According to r2SCAN ΔSCF on r2SCAN+rVV10 geometries, an N atom (in C4H13N2Si; bonded to 2 C and Si) of the adsorbed product of the step SiH(NMe2)3 → SiH(NMe2)2* + NMe2* on bare TiN (100) substrate (adsorbed at a surface density of 0.86 × 10¹⁴ per cm²) (remark: its lab check passed, but had no case like this; the program warned about the relaxation's electronic state; the product may have lower forms; the hole is probably overscreened in this small cell) has a binding energy of the N 1s photoemission line (zero at the Fermi level, calibrated using one measured line) of 399.05 eV, a N 1s relative binding energy (substrate line set to zero) of 1.83 eV and a N 1s final-state shift vs. the substrate line of 1.97 eV. According to r2SCAN ΔSCF on r2SCAN+rVV10 geometries, an N atom (bonded to N, and to O and Hf of the surface) of intact adsorbed N2O on clean (001) face of HfO2 in the monoclinic phase (adsorbed at a surface density of 0.95 × 10¹⁴ per cm²) (remark: its lab check passed, but had no case like this; the surface is metastable, as it has a lower form; less sure, as electrons probably drifted into a level that the hole pulls down) has a N 1s core ionization energy (relative to the vacuum level of the surface with no adsorbate, calibrated using one experimental peak) of 407.01 eV. At the PBEsol ΔSCF on r2SCAN+rVV10 geometries level, an N atom (bonded to H, C and Si, and to Si of the surface) of intact adsorbed SiH2(NHtBu)2 on clean (100) surface of silicon with p(2×2) ordering of buckled dimers (adsorbed at a surface density of 0.42 × 10¹⁴ per cm²) (remark: its lab check passed, but had no case like this; at best metastable, as a reacted form is lower) shows a N 1s core ionization energy (relative to the vacuum level of the surface with no adsorbate, calibrated using one experimental peak) of 404.66 eV. According to HSE06 ΔSCF on r2SCAN+rVV10 geometries, an N atom (in C6H18N3Si; bonded to 2 C and Si; one of 3 alike) of the adsorbed product of the step N-H* + SiH(NMe2)3 → N-Si(NMe2)3* + H2 on β-Si3N4 (0001) with surface densities of 6.0 nm⁻² for NH2 and 6.0 nm⁻² for NH (adsorbed at a surface density of 0.67 × 10¹⁴ per cm²) (remark: its lab check passed, but had no case like this; the product may have lower forms) has a N 1s core ionization energy (relative to the vacuum level of the surface with no adsorbate, calibrated using one experimental peak) of 402.57 eV and a N 1s relative binding energy (substrate line set to zero) of 2.13 eV. According to r2SCAN ΔSCF on r2SCAN+rVV10 geometries, an N atom (bonded to 2 C and Ta, and to Ga of the surface) of intact adsorbed Ta(NMe2)5 on bare GaAs (110) substrate (adsorbed at a surface density of 0.74 × 10¹⁴ per cm²) (remark: its lab check passed, but had no case like this) has a N 1s core ionization energy (relative to the vacuum level of the surface with no adsorbate, calibrated using one experimental peak) of 403.15 eV. At the HSE06 ΔSCF on r2SCAN+rVV10 geometries level, an N atom (bonded to 2 C and Hf; one of 3 alike) of intact adsorbed Hf(NEt2)4 on a-SiO2 (4.1 F/nm²) (adsorbed at a surface density of 0.69 × 10¹⁴ per cm²) (remark: its lab check passed, but had no case like this; one small patch, and a learned potential made the glass; the surface is metastable, as it has a lower form) shows a N 1s core ionization energy (relative to the vacuum level of the surface with no adsorbate, calibrated using one experimental peak) of 403.24 eV. According to r2SCAN ΔSCF on r2SCAN+rVV10 geometries, an N atom (bonded to 2 C, and to Ti of the surface) of intact adsorbed pyridine on fluorinated (101) surface of anatase TiO2 carrying 5.2 terminal (singly bonded) and 5.2 bridging F per nm² (adsorbed at a surface density of 0.86 × 10¹⁴ per cm²) (remark: its lab check passed, but had no case like this) has a N 1s core ionization energy (relative to the vacuum level of the surface with no adsorbate, calibrated using one experimental peak) of 406.04 eV. At the r2SCAN ΔSCF on r2SCAN+rVV10 geometries level, an N atom (bonded to 2 H and C, and to Si of the surface) of intact adsorbed aniline on bare Si0.5Ge0.5(100), with buckled dimers (p(2×2)) (coverage 0.82 per nm²) (remark: one random arrangement of the alloy) shows a N 1s core ionization energy (relative to the vacuum level of the surface with no adsorbate, calibrated using one experimental peak) of 406.35 eV.